formula  space group  system  theory  remark  result
rock-salt LuSe  -  (110) slab, 4.0 Å film  PBE  -  N(E) within ~0.2 eV of E<sub>F</sub> 1.018 states/eV per atom
CuSn  -  (10-10) slab, about 7 Å thick, with Bi for the outermost Sn  MS2  doubtful  N(E) within ~0.2 eV of E<sub>F</sub> 0.279 states/eV per atom
L12 InAg<sub>3</sub>  -  (111) slab, 7.2 Å film  PBE  doubtful  N(E) within ~0.2 eV of E<sub>F</sub> 0.497 states/eV per atom
L10 FeNi  -  (101) slab, 12.1 Å film  PBEsol  -  N(E) within ~0.2 eV of E<sub>F</sub> 0.811 states/eV per atom; spin polarisation in the vicinity of the Fermi level -51.02 %; largest local spin magnetic moment μ<sub>spin</sub> 2.753 μB
GaAu  -  (001) slab, about 13 Å thick, with Sn for the outermost Ga  LDA  -  N(E) within ~0.2 eV of E<sub>F</sub> 0.420 states/eV per atom
NiPtSi<sub>2</sub>  P4mm, #99  -  LDA  -  N(E) within ~0.2 eV of E<sub>F</sub> 0.248 states/eV per atom; mean magnitude of the group velocity on the Fermi surface 5.793 10⁵ m/s
FeB-type TiSi  Pnma  (100) surface, 9.7 Å film  PBE  -  N(E) within ~0.2 eV of E<sub>F</sub> 0.555 states/eV per atom
Mo<sub>2</sub>HfSi<sub>6</sub>  C222, #21  (001) slab, 19.5 Å film  optB88-vdW  -  N(E) within ~0.2 eV of E<sub>F</sub> 0.358 states/eV per atom
Pd<sub>2</sub>LiSb  Fm-3m, #225  -  r2SCAN  -  N(E) within ~0.2 eV of E<sub>F</sub> 0.392 states/eV per atom; mean magnitude of the group velocity on the Fermi surface 8.397 10⁵ m/s
TiZrSi<sub>2</sub>  P2<sub>1</sub>/m, #11  (100) slab, 5.1 Å film  r2SCAN  -  N(E) within ~0.2 eV of E<sub>F</sub> 0.607 states/eV per atom
Si<sub>3</sub>C<sub>2</sub>Ge  P3m1, #156  (11-20) slab, 4.9 Å film  PBEsol  -  N(E) within ~0.2 eV of E<sub>F</sub> 0.304 states/eV per atom
face-centered cubic Ir  -  (001) slab, 21.1 Å film  PBEsol  -  N(E) within ~0.2 eV of E<sub>F</sub> 0.977 states/eV per atom